1. Cu₆In₃ScGa₂O₁₂ (P3̄1m, #162): HSE (remark: doubtful: it includes the strain energy of another functional's geometry) excess enthalpy over a mechanical mixture of P3̄m1 Cu₂InGaO₄ and P3̄m1 Cu₂InScO₄ 5.039 meV/atom